orthorhombic CrOF (Pca21) by r2SCAN+U → formation energy -2.61 eV per atom
rock-salt sodium bromide by r²SCAN → magnetic moment 0.00 μB per atom
orthorhombic Sr2CoCrO5 (Ima2) by r2SCAN+U → magnetic moment 0.00 μB per atom
CsSrF3 (P4/mbm) by HSE → calculated least direct gap 8.48 eV
rhombohedral NiCrO3 (R-3) by r²SCAN → density 5.62 g/cm³
rhombohedral rubidium molybdate (Rb2MoO4) (R3m) by r2SCANh → magnetic moment 0.00 μB per atom
orthorhombic MnCo2H3 (Pmmm) by r²SCAN → calculated band gap 0.00 eV
monoclinic cesium ferrate (Cs2FeO4) (P21/m) by GGA-PBE → calculated band gap 1.21 eV
monoclinic manganese(II) bromide (MnBr2) (C2/m) by r2SCAN+U → formation energy -1.25 eV per atom; vs observed: MnBr2 (trigonal, P-3m1): formation enthalpy -379 kJ/mol (298 K)
monoclinic EuGa2H8 (C2/m) by r²SCAN → density 3.65 g/cm³, energy above competing phases 66 meV/atom, cohesive energy 2.59 eV/atom
monoclinic MnCrO3(OH) (Pc) by r2SCAN+U → largest atomic moment 2.59 μB, magnetisation 0.00 T, lead of parallel spins over the best other order -7 meV per magnetic atom
rhombohedral CaW2O7 (R-3m) by HSE → volume 25.1 Å³ per atom